DFT results

rhombohedral TaSeS (R-3m) | SCAN | density of states within about 0.2 eV of the Fermi level 0.542 states/eV per atom
tetragonal Hf₃Mn₂Ag intermetallic (P4/mmm), 5 GPa | DFT-PBEsol | density of states within about 0.2 eV of the Fermi level 0.779 states/eV per atom